compound  symmetry  theory  remark  bulk modulus B [GPa]
CdHg$_6$SeTe$_6$  #44  PET-OMat-S+D3(BJ) (machine-learned potential)  -  40
Al$_2$B$_4$SbPAs$_4$  #8  HSE12s  -  111
InSiS$_3$  #162  PET-OMAD-S+D3(BJ) (machine-learned potential)  -  42
Al$_6$NP$_3$As$_2$  #6  GFN1-xTB (tight binding)  -  70
Rb$_2$AuBi  #63  DFT (PBEsol)  -  15
Pd$_5$AuIn$_6$  #10  PET-OMAD-S (machine-learned potential)  doubtful  120
ordered Sn$_3$Te$_{0.5}$Se$_{1.5}$S$_2$  #1  PET-OMat-S (machine-learned potential)  -  21
TaPd$_2$Au  #69  HSE12s  -  223
Co$_4$Pt$_4$NiRh$_5$  #6  SevenNet-l3i5 (machine-learned potential)  -  251
Au4ZnGe  Fddd  DFT (PBEsol)  -  93
VHfTaO$_6$  #102  CHGNet 0.3.0 (machine-learned potential)  -  195
Ga2PAs  Pmc21  DFT (PBEsol)  -  77
ordered Sn$_{0.25}$Ge$_{0.25}$Si$_{0.5}$C  #82  DFT (PBEsol)  -  190
CsSrCl$_3$  #127  DFT (r2SCAN)  -  23
YPt$_2$Ge$_2$  #129  DFT (PBEsol)  -  144
La$_2$Pt$_2$GaGe$_5$  #38  SevenNet-l3i5 (machine-learned potential)  -  98
ordered Mg$_{0.5}$Hg$_{0.5}$Te  #15  DFT (PBEsol)  -  19
FrK$_2$H$_3$  #164  PET-MAD-S 1.6+D3(BJ) (machine-learned potential)  -  15
IrNi$_5$  #12  DFT (PBEsol)  -  243
SrNi$_2$In$_2$  #12  DFT (PBEsol)  -  64
KTlTe$_2$  #140  vdW-DF3-opt1  -  21
Ti$_3$PdNi$_3$P$_4$  #6  SevenNet-l3i5 (machine-learned potential)  -  158
ordered Cs$_{0.5}$Rb$_{0.5}$VN$_2$  #216  hybrid DFT (HSE06)  -  120
Y$_3$Au$_5$  #189  DFT (PBEsol)  -  105